Calculations on PdSrTe (P-6m2) with PBEsol yield an elastic constant C13 of 26.69 GPa, an elastic constant C33 of 76.50 GPa, an elastic constant C44 of 23.79 GPa, a ħω_p (directional average) of 1.723 eV, a Drude ħω_p (ab-plane component) of 1.860 eV and an unscreened plasma frequency along c of 1.408 eV.